Calculated properties

Formula & Case & Functional & Remark & Impurity segregation energy from substitutional solution in bulk molybdenum, energetically most favourable site (negative if bound) [eV] \\
\hline
Sc at the bcc Mo Σ13 (510)[001] symmetric tilt boundary & area per solute atom of 0.76 nm² & RPBE & the same calculation in r2SCAN missed its lab check & -1.02 \\